First-principles data

CuInMo2O8 (space group C2/c) was studied in HSE06, where its calculated band gap equals 1.2 eV.
Co4Ge (space group No. 166) was studied in r2SCAN, where its maximum local moment m_max equals 2.09 Bohr magnetons, its μ_0M_s equals 1.33 T, its absolute value of the spin polarization at EF equals 50 % and its energy of the lowest non-ferromagnetic order relative to the ferromagnetic state equals 81 meV per magnetic atom.